Formula & Symmetry & System & Theory & Remark & Result & experiment \\
\hline
Hf4WSi5 & R-3m & at 9 GPa & r2SCAN meta-GGA & - & change in volume -5.786 % & - \\
ZrTi3O8 & Cm & +0.8% biaxial strain in the (100) plane & HSEsol & - & calculated band gap 4.30 eV & - \\
rhombohedral Hf₂CSi & No. 166 & - & PET-OMAD-S (machine-learned potential) & - & bulk modulus 156 GPa & - \\
C15 TaV₂ & - & under uniaxial strain of -1% in the [001] direction & DFT (PBEsol) & - & lowest optical phonon at the zone centre (negative if imaginary) 155.2 cm⁻¹ & - \\
trigonal AsI₃ & No. 162 & - & DFT-LDA & - & shear modulus (Hill average) 6.50 GPa; Young's modulus (Hill average) 16.85 GPa; elastic constant C11 38.66 GPa; elastic constant C12 10.07 GPa; elastic constant C13 3.80 GPa & - \\
monoclinic PtNiSi₂ & No. 4 & biaxially strained by +3% in the (001) plane & DFT (PBE) & - & volume 14.1 Å³/atom & - \\
3C-SiC & - & - & DFT (PBEsol) & - & static dielectric constant 10.4 & static permittivity 9.7 (3C, 298 K) \\
rhombohedral ordered Hg₀.₅Zn₀.₅S₀.₅Se₀.₅ & No. 160 & - & r²SCAN+D3(BJ)-ATM & doubtful: the gap is so narrow that the bands may be inverted & hole mass (harmonic mean over directions) 0.215 m_e & - \\
rhombohedral CaAl₂ZrO₆ & No. 155 & - & DFT (PBE) & - & calculated band gap 3.68 eV & - \\
monoclinic ordered Cd₀.₂₅Zn₀.₇₅S & No. 6 & - & DFT (PBEsol) & - & density 4.407 g/cm³; mean distance to the nearest neighbour 2.341 Å; lattice constant a 6.349 Å; lattice constant b 3.854 Å; lattice constant c 6.726 Å; β of the conventional cell 90.10 ° & - \\
trigonal ScLuAl₂O₆ & No. 164 & - & HSE06 hybrid DFT & - & calculated band gap 5.68 eV & - \\
monoclinic GaIn₂BN₄ & No. 6 & - & DFT-LDA & - & calculated smallest direct gap 0.810 eV & - \\